Q: What does r2SCAN give for BiAgRb$_2$F$_6$ (P2$_1$/c)?
A: The calculated minimum vertical band gap in the presence of SOC is 3.11 eV.

Q: What does r²SCAN+rVV10 give for C$_{12}$H$_{16}$CaN$_{12}$O$_{16}$Rb$_2$ (C2/m)?
A: The effective hole mass 7° away from the [101] direction is 12 m₀ and the hole effective mass along b is 36 m₀.

Task: estimate the r2SCAN result for Cu$_2$Ba$_2$O$_5$ (Pbam).
Answer: calculated energy gap 0.00 eV

Task: estimate the r²SCAN+rVV10 result for PdBa$_4$I$_4$ (C2/m).
Answer: calculated energy gap 0.00 eV